Calculated properties

Formula & System & Theory & Remark & Core-level C 1s binding-energy shift (relative to C bonded to 3 H and C in gaseous Ni(acac)2) [eV] & Initial-state part of the C 1s shift (relative to C bonded to 3 H and C in gaseous Ni(acac)2) [eV] & Final-state (screening) part of the C 1s shift (relative to C bonded to 3 H and C in gaseous Ni(acac)2) [eV] \\
\hline
α-cristobalite SiO2(101) with 4.9 single silanols per nm² & C atom (in C5H7NiO2; bonded to 3 H and C; one of 2 alike) of the adsorbed product of the step O-H* + Ni(acac)2 → O-Ni(acac)* + Hacac, coverage 0.61 per nm² & r²SCAN ΔSCF on r²SCAN+rVV10 geometries & not checked against measurements; the product may have lower forms & 0.24 & 0.71 & -0.47 \\